Simulation summary

At the r²SCAN level, hexagonal HfInB [P-6m2] shows a bulk modulus of 127 GPa.
At the r2SCAN+rVV10 level, rhombohedral Sr3Zn2Sn2N6 [R-3m] shows a bulk modulus of 139 GPa.
According to r²SCAN, hexagonal LaAu2 [P6/mmm] has a bulk modulus of 84 GPa.
At the r2SCAN+rVV10 level, orthorhombic Cs2NiAs2 [Cmcm] shows a bulk modulus of 23 GPa.
At the r²SCAN level, hexagonal TiVC2 [P6_3/mmc] shows a bulk modulus of 281 GPa.
At the r²SCAN level, orthorhombic V2NiB2 [Immm] shows a bulk modulus of 279 GPa.
According to r2SCAN+rVV10, monoclinic CsAgHfTe3 [P2_1/m] has a bulk modulus of 26 GPa.
According to r²SCAN, tetragonal NiPdHg4 [P4/mmm] has a bulk modulus of 80 GPa.